Calculated properties

## monoclinic LiScI4 [C2/m], 2D sheet, 1 layer
LDA results
valence band maximum below the vacuum level: 6.32 eV

## rhombohedral CdZn4Se4Te (11-20) surface [R3m], 8.2 Å film
SOGGA results
valence band maximum below the vacuum level: 5.44 eV

## rhombohedral Ga2SeS [R3m], 2D sheet, 2 layers
r²SCAN+D3(BJ) results
remark: doubtful
valence band maximum below the vacuum level: 5.72 eV

## monoclinic SrYAgSe3 (0 0 1) surface [P21/m], 8.9 Å film
HSE06 results
valence band maximum below the vacuum level: 5.64 eV

## monoclinic CuSn2GaO4 (1 0 0) surface [C2/m], 5.6 Å film
PBEsol results
valence band maximum below the vacuum level: 4.53 eV

## GaAlSe3, neutral Al-on-Ga antisite in a sheet, 60-atom cell
LDA results
valence band maximum below the vacuum level: 6.33 eV

## triclinic BaSr2CrF8 (1 1 0) surface [P-1], 10.6 Å film
PBEsol results
valence band maximum below the vacuum level: 4.44 eV

## W3MoS4Te4, Se substituting for S (site 2 of 2) in a sheet, 1 in 12
BEEF-vdW results
valence band maximum below the vacuum level: 5.32 eV